Computed values

| Formula | Case | Method | Remark | Result |
|---|---|---|---|---|
| Si-H bond of SiH3-H oxidized by aqueous H2O2 in the presence of F⁻ | 3 additional explicit waters, 1 M preassociated etchant, alternative (not the lowest) path, multistep oxidation | ωB97M-V/C-PCM//B3LYP-D4 | this method missed its lab check | maximum Gibbs energy rise from the reactants or any minimum to a later transition state at 25 °C 135.8 kJ/mol |
| the reaction SiHCl3* → SiHCl2* + Cl* on Si-terminated PtSi(011) (axes b < a < c) precovered with 3.8 CH3 per nm² | 1.58 nm² cell | optB88-vdW//rev-vdW-DF2 | not checked against measurements | ΔE_rxn (species adsorbed separately) -1.36 eV |
| the reaction CH3OH* → CH2OH* + H* on Ru(0001) precovered with 1.9 (Cp) per nm² | 1.59 nm² cell | optB88-vdW//rev-vdW-DF2 | the same calculation in rev-vdW-DF2 missed its lab check on clean surfaces' barriers; the clean surface's cell may differ in width | transition-state energy relative to that on the clean surface, both referenced to the gas phase 0.19 eV |
| α-GaN | platinum in an interstitial position, charge +3, spin 1/2, about C1 symmetry, nucleus: Ga with 4 N at 1.93 to 1.98 Å, 4.32 Å from the atom with the most spin | r2SCAN on HSE06 geometries | this charge is never the stable one | ⁶⁹Ga quadrupole coupling constant 21.4 MHz; spin density integrated over the atom's Voronoi cell 0.028 electrons |